Simulation summary

With DFT (r2SCAN), we obtain for WGaSi (P4/nmm) a site magnetic moment (max.) of 0.32 Bohr magnetons, a μ_0M_s of 0.00 T, an abs((N_↑ − N_↓)/(N_↑ + N_↓)) at EF of 0.00 % and a magnetic energy difference ΔE = E_other − EFM (lowest-energy other order) of -15 meV per magnetic atom.

With DFT (r2SCAN), we obtain for orthorhombic Ta4Si3 (Pnma, no. 62) a magnetization M of 0.00 μB per atom.

Calculations on monoclinic Ag3ZrNbS5 (Cm, no. 8) with r2SCAN+rVV10 yield a crystallographic density Dx of 5.52 g cm⁻³, an energy relative to competing phases of 108 meV per atom, a cohesive energy Ec of 4.61 eV atom⁻¹ and a density of states at the Fermi level of 0.14 per eV per atom.

Calculations on tetragonal CoPd7As2 (I4/mmm, no. 139) with DFT (PBEsol) yield a crystallographic density Dx of 10.34 g cm⁻³, an energy relative to competing phases of 109 meV per atom and a density of states at the Fermi level of 0.66 per eV per atom.

Calculations on monoclinic CaAgCoF6 (C2/c, no. 15) with r2SCAN+U yield a crystallographic density Dx of 4.20 g cm⁻³ and an energy relative to competing phases of 62 meV per atom.

With r2SCAN+DMFT at 600 K with a fixed double counting, paramagnetic, we obtain for Er4MgCo (F-43m) (remark: 4f levels left out) an Eg (DMFT, paramagnetic) of 0.0 eV and a DFT+DMFT mass enhancement factor of 1.02.

With DFT (r2SCAN), we obtain for tetragonal VCrRh2 (I4/mmm, no. 139) a magnetization M of 0.00 μB per atom.

Calculations on rhombohedral GdSc3O6 (R-3m, no. 166) with DFT (r2SCAN) yield a formation energy per atom of -3.59 eV atom⁻¹.

With r2SCAN+rVV10, we obtain for triclinic Au2MoCO6 (P-1, no. 2) a formation energy per atom of -1.21 eV atom⁻¹.

With r2SCAN+rVV10, we obtain for CeScCdH7 (Pm) a computed bandgap energy of 0.00 eV.

With r2SCAN+rVV10, we obtain for triclinic Sn3NbTe5 (P1, no. 1) an atomic volume of 31.3 Å3/atom.

Calculations on monoclinic Li2AgF6 (C2/m, no. 12) with DFT (r2SCAN) yield an atomic volume of 10.6 Å3/atom.